Crystal	Symmetry	Theory	Calculated band gap E_g [eV]
CsNiO2	Cmce	r2SCAN+U	1.32